DFT results

At the GFN1-xTB (tight binding) level, As substituting for S (site 2 of 4) in SnW2MoS8 (P-6m2) (1 in 24) shows a calculated HOMO-LUMO gap of 0.000 eV.

At the GGA-PBEsol level, Ti substituting for In (site 7 of 7) in In7NP3As3 (Imm2) (1 in 14) shows a calculated HOMO-LUMO gap of 0.000 eV.

According to rVV10, Bi replacing Se (site 2 of 6) in ordered In1.5Al0.5Se3 (Cm, No. 8) (site fraction 1/18) has a calculated HOMO-LUMO gap of 0.000 eV.

According to HSE, Bi substituting for Se in Zn4S3Se (P63mc) (1 in 6) has a calculated HOMO-LUMO gap of 0.000 eV.